Computed values

Ho2Tl3 (310) surface (space group P4/m); r2SCAN; work function φ: 3.53 eV